Simulation summary

MACE-MPA-0 (machine-learned potential) predicts that MgYSc2O [P4/mmm] has an elastic stiffness constant C44 of 59.84 GPa, a ν (Hill average) of 0.270, a polycrystalline longitudinal sound velocity of 6.328 km/s, an aggregate shear-wave velocity VS of 3.551 km/s and a Debye temperature from elastic constants of 434.1 K.

MACE-MPA-0 (machine-learned potential) gives Rb3CdH5 [I4/mcm] an elastic stiffness constant C44 of 12.95 GPa, a ν (Hill average) of 0.265, a polycrystalline longitudinal sound velocity of 3.354 km/s, an aggregate shear-wave velocity VS of 1.895 km/s and a Debye temperature from elastic constants of 224.6 K.